Computed values

[DFT (PBEsol)] S1 Te1 W1, niobium-for-tungsten substitution (6-fold site) in a sheet, 1 out of 12: substitution energy E_sub = -0.90 eV
[DFT (PBEsol)] stannite-type Cu2HgGeS4, boron-for-mercury substitution, 1 out of 4: substitution energy E_sub = 0.96 eV
[r2SCAN meta-GGA] A15 Nb3Au, zinc-for-niobium substitution, 1 out of 24: substitution energy E_sub = 0.18 eV
[optPBE-vdW] Al6 As1 Sb5 (Cm), phosphorus-for-antimony substitution (site 4 of 5), 1 out of 30 (remark: doubtful: it includes the strain energy of another functional's geometry): substitution energy E_sub = -0.74 eV
[DFT-LDA] stibnite antimony sulfide, silicon-for-antimony substitution (3-fold site), 1 out of 16 (remark: doubtful: it includes the strain energy of another functional's geometry): substitution energy E_sub = 0.46 eV
[PET-MAD-S 1.6 (machine-learned potential)] bismuth oxytelluride (I4/mmm), germanium-for-tellurium substitution, 1 out of 5: substitution energy E_sub = 2.45 eV
[HSE06 hybrid DFT] Hf1 S4 Sb1, fluorine-for-sulfur substitution (next to 2 Hf and 1 Sb) in a sheet, 1 out of 24: substitution energy E_sub = -3.33 eV
[PET-OMat-S (machine-learned potential)] Rh5Ge7 (I4mm), As substituting for Ge (site 1 of 3), 1 in 21: substitution energy E_sub = 0.03 eV
[TM] Nb2CN (P-6m2), Si substituting for C, 1 in 8 (remark: doubtful: it includes the strain energy of another functional's geometry): substitution energy E_sub = 3.79 eV
[optB88-vdW] MgV2O4 (I41/amd), Ta substituting for Mg, 1 in 4 (remark: not the ground state; doubtful: it includes the strain energy of another functional's geometry): substitution energy E_sub = 3.68 eV
[MACE-MPA-0 (machine-learned potential)] Cl6 Cr1 Na3 (P-31c), sulfur-for-chlorine substitution, 1 out of 24: substitution energy E_sub = 2.43 eV
[DFT-LDA] Cu1 Ga1 O6 Sn2 (R3), lead-for-gallium substitution, 1 out of 4 (remark: doubtful: it includes the strain energy of another functional's geometry): substitution energy E_sub = 2.62 eV
[r²SCAN+D3(BJ)] NaBS2 (R-3c), O substituting for S (2-fold site), 1 in 24: substitution energy E_sub = -2.91 eV
[r2SCAN meta-GGA] C5 Si3 Ti2 (I-4m2), hafnium-for-titanium substitution, 1 out of 10: substitution energy E_sub = 0.21 eV
[PET-MAD-S 1.6 (machine-learned potential)] As2 Cu1 Pd1 Sr2 (P-6m2), calcium-for-strontium substitution, 1 out of 8: substitution energy E_sub = 0.13 eV
[DFT (PBEsol)] C1 Cs1 F1 O3 Sr1 (Amm2), lutetium-for-strontium substitution, 1 out of 4 (remark: doubtful: it relaxed to a cell whose proportions differ from the given one's by over 8%): substitution energy E_sub = 2.49 eV
[MACE-MPA-0 (machine-learned potential)] Al2 C1 Ta3 (P4132), lead-for-aluminum substitution, 1 out of 8: substitution energy E_sub = 2.18 eV
[HSE06+D3(BJ)] W2TiMoS8 (P3m1), V substituting for Mo, 1 in 4 (remark: doubtful: it includes the strain energy of another functional's geometry): substitution energy E_sub = 0.17 eV
[PET-OMat-S (machine-learned potential)] YFe6Si6 (P6/mmm), Sn substituting for Si (site 2 of 3), 1 in 18: substitution energy E_sub = 1.54 eV
[r2SCAN meta-GGA] Al8 Mo2 Ti1 (Cm), zirconium-for-titanium substitution, 1 out of 5: substitution energy E_sub = 0.17 eV
[r2SCAN meta-GGA] S7 Se1 V1 W3 (P3m1), antimony-for-selenium substitution, 1 out of 4 (remark: doubtful: it includes the strain energy of another functional's geometry): substitution energy E_sub = 2.39 eV
[MACE-MPA-0 (machine-learned potential)] BaAg2SnSe3Te (P1), Cd substituting for Ag (site 1 of 2), 1 in 8: substitution energy E_sub = -0.34 eV
[r²SCAN+SOC] SrNiAl2 (R-3m), Ga substituting for Al, 1 in 16 (remark: doubtful: it includes the strain energy of another functional's geometry): substitution energy E_sub = -0.19 eV
[HSE06 hybrid DFT] MoSi2-type Ti2Pd (I4/mmm), sodium-for-titanium substitution, 1 out of 18 (remark: doubtful): substitution energy E_sub = 3.00 eV